First-principles data

## Rb4BeP2 (R-3m), (11-20) surface, 5.7 Å film
r2SCAN results
ionization energy: 1.63 eV

## Pb2HgF6 (Immm), (100) surface, 8.2 Å film
HISS+SOC results
ionization energy: 7.83 eV